DFT results

Be5Ca (#191) by DFT-PBEsol → mass density 2.03 g/cm^3, energy above the convex hull of competing phases 186 meV per atom, DOS at EF 0.35 per eV per atom
CaGe(BO3)2 (R-3), Be on B's site by r2SCAN, against HSE06's band edges → acceptor ionisation energy (EA − EV) 2.03 eV, deepest defect level measured from the nearest band edge 2.03 eV
K3Li5Bi2 (P-3m1), (0001) surface by r2SCAN+rVV10 → surface formation energy 0.2 J m⁻²
CuAu-type GaInP2 by r2SCANh → volume 23 Å^3/atom
Ac5F3Sb4 (#2) by DFT-r2SCAN → mass density 7.41 g/cm^3, energy above the convex hull of competing phases 64 meV per atom, cohesive energy 5.01 eV atom⁻¹
Na2Co5O10 (P1) by r2SCAN+U+rVV10 → ΔHf -1.2 eV atom⁻¹
Ba2HfO6Zr (#225), point defect Va_O by the study of a defect (r2SCAN, against HSE06's band edges) → E_f(V_O) at EF = E_VBM + Eg/2 in the O-poor limit -1.54 eV
ThTaN3 (R3m) by DFT-r2SCAN → net spin moment 0.0 Bohr magnetons per atom
Nb5Te2Tl2 (#123) by r2SCAN+rVV10 → compression modulus 57 GPa
HgK3Pd8 (#156), point defect H_i by DFT-r2SCAN → interstitial hydrogen binding energy 0.61 eV, relaxation volume of one H interstitial 8.3 Å^3, total magnetic moment of the cell with one extra H atom relative to the pristine cell 0.00 μB
Ge3Ni7 (#12) by DFT-r2SCAN → mass density 9.10 g/cm^3, energy above the convex hull of competing phases 38 meV per atom, cohesive energy 4.64 eV atom⁻¹, DOS at EF 0.38 per eV per atom
Ca3Cu4WO8 (C2/m) by DFT-HSE06 → calculated smallest valence-to-conduction band separation at the same k-point 2.50 eV, mass density 4.86 g/cm^3